Calculated properties

At the r²SCAN+rVV10 level, a loss peak (mostly the antisymmetric C-H stretch of CH3 bonded to Si) in the infrared difference spectrum (after less before, reacting groups only, field normal to the surface, 20 cm-1 line width) of the step O-SiMe3* + MgCp2 → O-Mg(C5H5)* + Si(C5H5)Me3 (earlier: SiMe3(NMe2) binds at O-H and loses NMe2 as HNMe2) on hydroxylated α-cristobalite SiO2(101) (single silanols, 4.9 OH/nm²) (simulation cell of 1.6 nm²) (remark: such values missed their lab check in r2SCAN+rVV10; the product may have lower forms) shows a harmonic wavenumber of 3097 cm-1.
According to PBEsol + non-self-consistent spin-orbit coupling on rescaled r²SCAN geometries, a freestanding 0.66 nm thick membrane with (001) surface orientation, made of tetragonal Al3Hf (I4/mmm) (D0₂₂ phase, N = 3 layers, double-sided Al termination, 300 K, j ∥ [110]) (remark: not checked against measurements) has a ballistic conductance per width (Fermi level shifted by -0.2 eV) of 3.62 G₀/nm, a ballistic conductance per width (Fermi level shifted by -0.1 eV) of 3.71 G₀/nm, a ballistic conductance per width (Fermi level shifted by +0.1 eV) of 6.00 G₀/nm and a ballistic conductance per width (Fermi level shifted by +0.2 eV) of 6.26 G₀/nm.
At the r²SCAN ΔSCF on HSE06 geometries level, an N atom (bonded to 2 Al at 1.80 Å and 1 Ga at 1.85 Å; 0.0 Å from the defect's centre; 1.1 Å into the Al0.25Ga0.75N from the interface at the N face (000-1) of Al0.25Ga0.75N) at an N dangling bond (backed by two Al and one Ga) (charge -1; 1.1 Å into the Al0.25Ga0.75N from the interface at the N face (000-1) of Al0.25Ga0.75N) in a stack of SiO2/Al0.25Ga0.75N (polar faces) (remark: atoms' shifts narrowly missed their lab check; one small model of the interface) shows a core-level N 1s binding-energy shift (relative to the same atom without the defect) of -2.80 eV.
According to r²SCAN+rVV10, EtSH adsorbed on amorphous Si3N4 with 4.3 F and 4.3 NH per nm² (non-dissociative adsorption, θ = 0.86 nm⁻²) (remark: not checked against measurements; one small patch, and a learned potential made the glass; the surface is metastable, as it has a lower form) has an adsorption energy (negative if bound) of -0.58 eV.
At the r²SCAN on r²SCAN+rVV10 geometries level, a surface Ni atom (bonded to 9 Ni, and to 2 C and Mo of the adsorbate; 0.1 Å above the adsorbate-free surface's top heavy atom) beside reacted Mo(CO)6 (split into C5MoO5 (on Ni) and CO (on Ni)) on pristine nickel (111) substrate (at a coverage of 1.20/nm²) (remark: other products may be lower) shows a Bader charge of Ni (ground state) of 0.08 e, a Bader charge of Ni (with the core hole, counting its charge) of 0.25 e, a local spin moment of Ni (ground state) of 0.53 μB and a local spin moment of Ni (with the core hole) of -0.03 μB.
At the HSE06-D3(BJ) on r²SCAN+rVV10 geometries level, a bilayer of GaSe-type GaInTe2 (Te-Ga-In-Te from the bottom) midway between AbbA BaaB and AbbA CbbC stacking (stacking order: bottom → top, anions: uppercase) (remark: not checked against measurements) shows an electrostatic potential step (vacuum above minus below) of -223.3 mV.
According to LAK on r²SCAN geometries, a Zn atom (bonded to 3 O at 1.85 to 1.92 Å) in a-GaZnO (Ga:Zn = 1:2) (no defects, quench #5) (remark: such values missed their lab check; a learned potential made the glass) has a quadrupole coupling C_Q of ⁶⁷Zn of 57.7 MHz.
At the RPBE on rescaled r²SCAN geometries level, the bound P–vacancy pair, with the vacancy on the Si site, in tetragonal MoSi2 (I4/mmm) (P coordinated by 5 Mo and 9 Si, vacancy formation energy included, P referenced to P2 gas and removed Si to elemental Si) (remark: not checked against measurements; vacancy energies converge slowly with the cell's size in this crystal) shows a solution energy (without zero-point energy) of -0.34 eV and a solution energy (with zero-point energy from r2SCAN) of -0.31 eV.